Calculated properties

Compound	Space group	System	Functional	Remark	Defect–defect interaction energy (negative if attractive) [eV]
Pb4O7Br	P1, no. 1	intermediate pair configuration	SOGGA11	doubtful: it includes the strain energy of another functional's geometry	-0.057
Ga7CuTe9	P1, no. 1	close dopant pair	BEEF-vdW	doubtful: it includes the strain energy of another functional's geometry	-2.151
Hf8AgAu7In8	P-4m2, no. 115	widely separated impurity pair	PBE0	doubtful: it includes the strain energy of another functional's geometry	-0.003
In2Ga13Al9N15P9	P31m, no. 157	close dopant pair	DFT-r2SCAN	doubtful: the cells may differ in a second way, such as a distortion that only some of them made, so their differences needn't come from the stated change	-0.084
Ca6GaAu7	P1, no. 1	widely separated impurity pair	MACE-MPA-0 (machine-learned potential)	doubtful: the cells may differ in a second way, such as a distortion that only some of them made, so their differences needn't come from the stated change	-0.208
Ba4BO7	P1, no. 1	close dopant pair	mBEEF	doubtful: it includes the strain energy of another functional's geometry	4.939
Mn6Cu5AuGa6	P-62m	middle pair	DFT-r2SCAN	doubtful	0.009
Ga7CoN8	Fmmm, no. 69	close dopant pair	DFT-PBEsol	-	-0.055
Co3CuAu5In6	Cm, no. 8	widely separated impurity pair	MACE-MPA-0 (machine-learned potential)	-	0.023
Na2Tl6TeBr7	Imm2	close pair	DFT-PBEsol	doubtful	-0.398
TaTi7N4	Immm, no. 71	close dopant pair	r²SCAN+SOC	doubtful: it includes the strain energy of another functional's geometry	0.109
Ir13AuRh2	C2, no. 5	widely separated impurity pair	PET-MAD-S 1.6 (machine-learned potential)	-	-0.010
In4Al4S7I	Cm	far pair	DFT-PBEsol	doubtful	0.492
Cs4Tl2Rh2BrCl11	Pm, no. 6	close dopant pair	DFT-r2SCAN	-	-0.006
Fe4RuSi7	I4/mmm, no. 139	intermediate pair configuration	DFT (LDA)	doubtful: it includes the strain energy of another functional's geometry	1.278
Pd7AuIn4	Cm, no. 8	close dopant pair	DFT-HSE06	doubtful: it includes the strain energy of another functional's geometry	0.131